{"formula": "C impurity at an interstitial site in the Σ75 asymmetric GB of fcc Cu, θ = 52.2°, (3 -4 0)/(2 -11 10)", "case": "site at rank 24 of 70 in descending stability according to a machine-learned interatomic potential, solute atoms per area 1.04 nm⁻²", "xc": "RPBE", "remark": "not checked against measurements", "segregation energy from its most stable site in bulk Cu (negative if bound) [eV]": -0.38}